Within MACE-MPA-0 (machine-learned potential), orthorhombic RuW5Ta6 in No. 71 (remark: without LO-TO splitting) is found to have an ω_max(Γ) of 188 cm⁻¹. tetragonal NiFeCaSi2 in No. 119 was studied in PET-OMat-S (machine-learned potential) (remark: without LO-TO splitting), where its ω_max(Γ) equals 382 cm⁻¹. tetragonal Bi2GaBa7O2 in No. 139 was studied in SevenNet-0 (machine-learned potential) (remark: without LO-TO splitting), where its ω_max(Γ) equals 249 cm⁻¹. Within PET-OMat-S (machine-learned potential), Pb2Sn2S3Se in P4mm (remark: without LO-TO splitting) is found to have an ω_max(Γ) of 214 cm⁻¹. Within DFT (PBEsol), B3PAsSb in Cm (remark: without LO-TO splitting) is found to have an ω_max(Γ) of 763 cm⁻¹. Within DFT (PBEsol), tetragonal V3Ti in No. 129 (remark: without LO-TO splitting) is found to have an ω_max(Γ) of 266 cm⁻¹. hexagonal Al6IrSi2 in No. 189 was studied in DFT (PBEsol) (remark: without LO-TO splitting), where its ω_max(Γ) equals 374 cm⁻¹. orthorhombic Ni2La3Ge2 in No. 71 was studied in DFT (PBEsol) (remark: without LO-TO splitting), where its ω_max(Γ) equals 225 cm⁻¹.